Simulation summary

Y2Co3Ge5 [Ibam] was studied in r2SCAN meta-GGA, where its V/N equals 16.1 Å3/atom. the potassium rhodium antimonide KRh2Sb2 [I4/mmm] (non-spin-polarized) was studied in r2SCAN meta-GGA, where its V/N equals 25.2 Å3/atom. Within r2SCAN+U, the gallium chromium tungsten oxide GaCr2WO8 [Imm2] is found to have a V/N of 10.2 Å3/atom. the neodymium oxide NdO2 [Pa-3] was studied in DFT (PBE), where its V/N equals 16.0 Å3/atom.